Simulation summary

PBEsol gives the point defect P_Te in Ba5Bi2OTe (P4/mmm) (on 1 of 4 sublattice sites) a computed widest DOS gap near the Fermi level EF of 0.551 eV and a computed energy gap between occupied and unoccupied states of 0.000 eV.
HSE06 gives BaPt2Au3 (P6/mmm) an average volume per atom of 21.0 Å³ per atom.